Calculated properties

crystal, symmetry, system, method, theoretical smallest direct gap [eV]
rhombohedral InGaAl₂O₆ (indium gallium aluminum oxide), R3, biaxially strained by -3% in the (10-10) plane, PBE0@PBE, 5.634